Calculations on ZrMgNa2Te4 (P2/m) with DFT-LDA yield a mean atomic volume of 27.3 A^3/atom.
Calculations on NiZnTe (P4/nmm) with MACE-MPA-0 (machine-learned potential) yield a mean atomic volume of 18.3 A^3/atom.
With PET-OMAD-S (machine-learned potential), we obtain for GaIr2Mg (P4/mmm) (under biaxial strain of +0.75% in the (100) plane) a mean atomic volume of 14.1 A^3/atom.
With WC, we obtain for AgCuIn (I4mm) (-4.5% biaxial strain in the (100) plane) a mean atomic volume of 16.6 A^3/atom.